First-principles data

DFT-PBEsol run on Cd2MgHgS2Te2 (No. 8) finished: mixing energy relative to CdHgSTe and CdMgSTe in the P3m1 structure = -10.68 meV per atom